Calculated properties

tetragonal AlNiHf<sub>4</sub> (space group P4/mcc, #124), neutral Hf vacancy (V<sub>Hf</sub>), 24-atom cell, from the pure elements | MACE-MPA-0 (machine-learned potential) | formation enthalpy: 2.62 eV
Al6NP4As (space group Pm), neutral P vacancy (site 1 of 4), 24-atom cell, from the pure elements | mBEEF (remark: doubtful: it includes the strain energy of another functional's geometry) | formation enthalpy: 3.65 eV
Au4Ga3Sn3 (space group P3m1), neutral Au vacancy (site 4 of 4), 40-atom cell, from the pure elements | r2SCAN (remark: doubtful) | formation enthalpy: 0.76 eV
triclinic Sn<sub>3</sub>CuSr<sub>3</sub> (space group P-1, #2), neutral H interstitial (H<sub>i</sub>), 28-atom cell, from the pure elements | HSE06 (remark: doubtful: it includes the strain energy of another functional's geometry) | formation enthalpy: 0.14 eV
Ge3Si3N8 (space group P3), neutral N vacancy (site 6 of 8), 28-atom cell, from the pure elements | LAK (remark: doubtful: it includes the strain energy of another functional's geometry) | formation enthalpy: 6.54 eV
monoclinic Na<sub>2</sub>KPO<sub>3</sub>S (space group Cm, #8), neutral S-on-P antisite defect (S<sub>P</sub>), 32-atom cell, from the pure elements | PBEsol | formation enthalpy: 4.60 eV
orthorhombic In<sub>7</sub>P<sub>3</sub>As<sub>4</sub> (space group Imm2, #44), neutral Cu interstitial (Cu<sub>i</sub>), 28-atom cell, from the pure elements | PET-OMat-S (machine-learned potential) | formation enthalpy: 1.11 eV
tetragonal AlZn<sub>3</sub>Ag<sub>12</sub> (space group P4/mmm, #123), neutral Zn vacancy (V<sub>Zn</sub>) (site 2 of 2), 32-atom cell, from the pure elements | r2SCAN | formation enthalpy: 0.67 eV
Ti2MoAl (space group P4/mmm), neutral Ti vacancy, 32-atom cell, from the pure elements | r²SCAN+SOC | formation enthalpy: 3.67 eV
trigonal Ga<sub>3</sub>Co<sub>2</sub>Ti<sub>3</sub> (space group P31m, #157), neutral Co vacancy (V<sub>Co</sub>), 24-atom cell, from the pure elements | MACE-MPA-0 (machine-learned potential) | formation enthalpy: 1.19 eV
trigonal Al<sub>2</sub>ScN<sub>3</sub> (space group P3m1, #156), neutral Sc vacancy (V<sub>Sc</sub>) (site 2 of 2), 48-atom cell, from the pure elements | PET-OMat-S (machine-learned potential) | formation enthalpy: 9.12 eV
MgRuAs (space group P-62m), neutral Ru vacancy, 54-atom cell, from the pure elements | LDA (remark: doubtful: it includes the strain energy of another functional's geometry) | formation enthalpy: 0.78 eV